Computed values

Task: estimate the GGA-PBEsol result for the neutral V<sub>O</sub> defect (next to 3 Co and 1 Ti) in cobalt orthotitanate (Co<sub>2</sub>TiO<sub>4</sub>) [Imma] (pure-element reservoirs, 28-atom supercell) (remark: not the ground state).
Answer: defect formation enthalpy ΔH<sub>f</sub> 3.49 eV